DFT results

[HSE06] monoclinic Cs4O9Te3 [#5]: formation energy = -1.30 eV per atom
[r²SCAN] Ti2CN [R-3m], spin-orbit: if heavy: phonon-limited resistivity at 300 K along the best direction in r2SCAN, with any correction for spin-orbit coupling = 12.70 μΩ cm, ratio of the highest to the lowest resistivity by direction in r2SCAN, with any correction for spin-orbit coupling = 1.05, phonon-limited resistivity at 77 K by Ziman's formula in r2SCAN, with any correction for spin-orbit coupling = 0.59 μΩ cm, rise of the phonon-limited resistivity with temperature at 300 K in r2SCAN, with any correction for spin-orbit coupling = 0.498 % per K, Drude lifetime of the electrons at 300 K in r2SCAN, with any correction for spin-orbit coupling = 9.5 fs, plasma energy in r2SCAN, with any correction for spin-orbit coupling = 6.33 eV
[r2SCAN+rVV10] KAl2GeAs [Pnma]: net magnetic moment = 0.00 μB per atom
[r²SCAN] ZnInSe2 [P3m1]: volume = 27.3 Å³ per atom
[r²SCAN] triclinic CoFe3Si4 [#1]: largest atomic moment = 1.35 μB, magnetisation = 0.42 T, size of the spin polarisation at Fermi level = 50 %, lead of parallel spins over the best other order = 14 meV per magnetic atom
[ensemble Monte Carlo (on r2SCAN's valleys corrected by HSE06)] SnGe3O8 [Cmmm], bands: hse06, direction: fastest, kelvin: 300, field: 300, length: 50: maximum drift velocity of electrons = 2.92 10⁷ cm/s, field at which electrons reach 90% of their maximum velocity = 310 kV/cm, drift velocity of electrons at 300 kV/cm = 2.60 10⁷ cm/s, mean energy of electrons at 300 kV/cm = 0.213 eV, mean velocity of electrons over their first 50 nm at 300 kV/cm = 2.45 10⁷ cm/s, electron mobility along the field by Monte Carlo = 420 cm²/(V s)
[r²SCAN] orthorhombic BReW [#46]: bulk modulus = 376 GPa
[r2SCAN+D4] rhombohedral Sb3ScTe6 [#166]: net magnetic moment = 0.00 μB per atom